Simulation summary

At the transition-state theory on optB88-vdW//r2SCAN+rVV10 level, the reaction Mo(CO)6 → Mo(CO)5* + CO* at a full inhibitor layer of octylphosphonic acid (bound by OctPO3H2 → PC8H18O3* + ½ H2; 5.0 per nm²), less one molecule per cell, on bare TiN(100) (1.78 nm² cell, gas at 10 Pa) (remark: not checked against measurements; a surface atom is drawn up, over an unknown barrier; from a constrained structure, not a true saddle; its electronic state is in doubt; the final products' energy is unknown; with estimated vibrations) shows a log10 of the net rate per site in s⁻¹ at 150 °C, ignoring competing reactions of -76.9, a log10 of the net rate per site in s⁻¹ at 250 °C, ignoring competing reactions of -62.6 and a log10 of the net rate per site in s⁻¹ at 350 °C, ignoring competing reactions of -52.8.
At the transition-state theory on r2SCAN+rVV10 level, the reaction MoO2Cl2 → MoO2Cl* + Cl* at a full inhibitor layer of bis(dimethylamino)dimethylsilane (bound by SiMe2(NMe2)2 → SiC4H12N* + C2H6N*; 1.3 per nm²) on bare cubic TaN(100), distorted (A = 1.54 nm², P = 10 Pa) (remark: not checked against measurements; from a constrained structure, not a true saddle; its electronic state is in doubt; the ideal slab's distortion is peculiar to this cell; with estimated vibrations) shows a log10 of the net rate per site in s⁻¹ at 250 °C, ignoring competing reactions of 4.2, a log10 of the net rate per site in s⁻¹ at 400 °C, ignoring competing reactions of 4.2 and a log10 of the net rate per site in s⁻¹ at 550 °C, ignoring competing reactions of 4.1.
According to transition-state theory on r2SCAN+rVV10, the reaction SiH2(NEt2)2 → SiH(NEt2)2* + H* (SiH2(NEt2)2 = bis(diethylamino)silane) at a full inhibitor layer of aniline (bound by aniline → C6H6N* + ½ H2; 2.7 per nm²), less one molecule per cell, on bare tungsten(110) (A = 1.48 nm², P = 10 Pa) (remark: not checked against measurements; an unconfirmed saddle; assumes that the H is carried off; with estimated vibrations) has a log10 of the net rate per site in s⁻¹ at 150 °C, ignoring competing reactions of 4.3, a log10 of the net rate per site in s⁻¹ at 250 °C, ignoring competing reactions of 4.2 and a log10 of the net rate per site in s⁻¹ at 350 °C, ignoring competing reactions of 4.2.
According to transition-state theory on HSE06-D3(BJ)//r2SCAN+rVV10, the reaction Ru(tmm)(CO)3 → Ru(tmm)(CO)2* + CO (Ru(tmm)(CO)3 = tricarbonyl(trimethylenemethane)ruthenium) at a full inhibitor layer of pyridine (bound by pyridine → C5H4N* + H*; 2.0 per nm²) on a-MoO₃ with 4.1 OH/nm² (Mo native oxide model) (A = 1.46 nm², P = 10 Pa) (remark: not checked against measurements; a structure isn't fully relaxed; its electronic state is in doubt; one patch of a glass that a learned potential made; with estimated vibrations) has a log10 of the net rate per site in s⁻¹ at 150 °C, ignoring competing reactions of -11.1, a log10 of the net rate per site in s⁻¹ at 250 °C, ignoring competing reactions of -8.9 and a log10 of the net rate per site in s⁻¹ at 350 °C, ignoring competing reactions of -7.4.
At the transition-state theory on optB88-vdW//r2SCAN+rVV10 level, the reaction [C4H9S]* + Hf(NMe2)4 → NMe2* + [C4H9S]Hf(NMe2)3 (Hf(NMe2)4 = tetrakis(dimethylamido)hafnium) at a full inhibitor layer of butanethiol (bound by BuSH → C4H9S* + ½ H2; 7.0 per nm²), less one molecule per cell, on bare Rh(111) (0.99 nm² cell, gas at 10 Pa) (remark: not checked against measurements; a surface atom is drawn up, over an unknown barrier; an inhibitor lifts off the surface, over an unknown barrier; from a constrained structure, not a true saddle; its electronic state is in doubt; r2SCAN+rVV10's magnetism here may be an artefact; the final products' energy is unknown; the reference layer relaxed to a lower form; with estimated vibrations) shows a log10 of the net rate per site in s⁻¹ at 150 °C, ignoring competing reactions of -37.8, a log10 of the net rate per site in s⁻¹ at 250 °C, ignoring competing reactions of -31.9 and a log10 of the net rate per site in s⁻¹ at 350 °C, ignoring competing reactions of -27.8.
At the transition-state theory on r2SCAN+rVV10 level, the reaction Ru(EtCp)(dmpd) → C14H19Ru* + H* (by C-H scission; Ru(EtCp)(dmpd) = (2,4-dimethylpentadienyl)(ethylcyclopentadienyl)ruthenium) at a full inhibitor layer of acetylacetone (enol) (bound by Hacac → C5H7O2* + ½ H2; 2.7 per nm²) on bare copper(111) (A = 1.48 nm², P = 10 Pa) (remark: not checked against measurements; an unconfirmed saddle; assumes that the H is carried off; the inhibitors move aside, over an unknown barrier; with estimated vibrations) shows a log10 of the net rate per site in s⁻¹ at 150 °C, ignoring competing reactions of -17.2, a log10 of the net rate per site in s⁻¹ at 250 °C, ignoring competing reactions of -14.1 and a log10 of the net rate per site in s⁻¹ at 350 °C, ignoring competing reactions of -12.0.
According to transition-state theory on HSE06-D3(BJ)//r2SCAN+rVV10, the reaction C8H11O2Si* + H* → C6H6 + C2H6O2Si* at a full inhibitor layer of trimethoxy(phenyl)silane (bound by SiPh(OMe)3 + H* → SiC8H11O2* + CH4O; 1.8 per nm²) on amorphous Al2O3 with 7.2 OH per nm² (1.11 nm² cell) (remark: r2SCAN+rVV10 missed its lab check on layers' densities and losses; one patch of a glass that a learned potential made; the slab has a lower form; with estimated vibrations) has a log10 of the net rate per site in s⁻¹ at 150 °C, ignoring competing reactions of -6.8, a log10 of the net rate per site in s⁻¹ at 250 °C, ignoring competing reactions of -3.1, a log10 of the net rate per site in s⁻¹ at 350 °C, ignoring competing reactions of -0.6 and a log10 of the net rate per site in s⁻¹ at 450 °C, ignoring competing reactions of 1.3.
According to transition-state theory on r2SCAN+rVV10, the reaction Mo(NtBu)2(NMe2)* + H2 → MoH(NtBu)(NHtBu)(NMe2)* on hydroxylated monoclinic ZrO2(-111), with 4.5 bridging OH per nm², carrying the product of O-H* + Mo(NtBu)2(NMe2)2 → O-Mo(NtBu)2(NMe2)* + HNMe2 (1.33 nm² cell, gas at 10 Pa) (remark: not checked against measurements; the product can fall back, so it assumes a further step that takes 1 s; with estimated vibrations) has a log10 of the net rate per site in s⁻¹ at 150 °C, ignoring competing reactions of -17.4, a log10 of the net rate per site in s⁻¹ at 250 °C, ignoring competing reactions of -14.3, a log10 of the net rate per site in s⁻¹ at 350 °C, ignoring competing reactions of -13.8 and a log10 of the net rate per site in s⁻¹ at 450 °C, ignoring competing reactions of -13.6.
At the transition-state theory on rev-vdW-DF2//r2SCAN+rVV10 level, the reaction [C5H6O2]H* + Ru(EtCp)(dmpd) → [C5H6O2]Ru(EtCp)* + Hdmpd (Ru(EtCp)(dmpd) = (2,4-dimethylpentadienyl)(ethylcyclopentadienyl)ruthenium) at a full inhibitor layer of acetylacetone (enol) (bound by Hacac → C5H7O2* + ½ H2; 2.5 per nm²), less one molecule per cell, on bare ruthenium(0001) (A = 1.57 nm², P = 10 Pa) (remark: not checked against measurements; with estimated vibrations) shows a log10 of the net rate per site in s⁻¹ at 150 °C, ignoring competing reactions of -16.6, a log10 of the net rate per site in s⁻¹ at 250 °C, ignoring competing reactions of -13.3 and a log10 of the net rate per site in s⁻¹ at 350 °C, ignoring competing reactions of -11.2.
According to transition-state theory on rev-vdW-DF2//r2SCAN+rVV10, the reaction O-H* + LaCp3 → O-La(C5H5)2* + CpH (LaCp3 = tris(cyclopentadienyl)lanthanum) at a full inhibitor layer of (dimethylamino)trimethylsilane (bound by SiMe3(NMe2) + H* → SiC3H9* + C2H7N; 2.5 per nm²), less one molecule per cell, on amorphous HfO₂ film surface with an areal OH density of 6.7/nm² (A = 1.19 nm², P = 10 Pa) (remark: not checked against measurements; one patch of a glass that a learned potential made; with estimated vibrations) has a log10 of the net rate per site in s⁻¹ at 150 °C, ignoring competing reactions of -2.5, a log10 of the net rate per site in s⁻¹ at 250 °C, ignoring competing reactions of -2.5 and a log10 of the net rate per site in s⁻¹ at 350 °C, ignoring competing reactions of -2.5.
According to transition-state theory on optB88-vdW//r2SCAN+rVV10, the reaction MoCl4* + H2 → MoHCl3* + HCl on O-MoCl₄*-bearing amorphous WO₃ surface (4.1 OH per nm², representing native WOx) formed by O-H* + MoCl₅ → O-MoCl₄* + HCl (A = 1.46 nm², P = 10 Pa) (remark: not checked against measurements; one patch of a glass that a learned potential made; the precursor's own reaction is doubtful) has a log10 of the net rate per site in s⁻¹ at 150 °C, ignoring competing reactions of -9.6, a log10 of the net rate per site in s⁻¹ at 250 °C, ignoring competing reactions of -7.2, a log10 of the net rate per site in s⁻¹ at 350 °C, ignoring competing reactions of -5.5 and a log10 of the net rate per site in s⁻¹ at 450 °C, ignoring competing reactions of -4.3.
At the transition-state theory on HSE06-D3(BJ)//r2SCAN+rVV10 level, the reaction O-H* + Mo(MeCp)(CO)2(NO) → O-Mo(CO)2(NO)* + MeCpH (Mo(MeCp)(CO)2(NO) = dicarbonyl(methylcyclopentadienyl)(nitrosyl)molybdenum) at a full inhibitor layer of acetic acid (bound by AcOH + OH* → C2H3O2* + H2O; 3.4 per nm²) on amorphous SiO₂ film surface with an areal OH density of 4.1/nm² (A = 1.45 nm², P = 10 Pa) (remark: not checked against measurements; one patch of a glass that a learned potential made; the slab has a lower form; with estimated vibrations) shows a log10 of the net rate per site in s⁻¹ at 150 °C, ignoring competing reactions of -25.2, a log10 of the net rate per site in s⁻¹ at 250 °C, ignoring competing reactions of -20.6 and a log10 of the net rate per site in s⁻¹ at 350 °C, ignoring competing reactions of -17.4.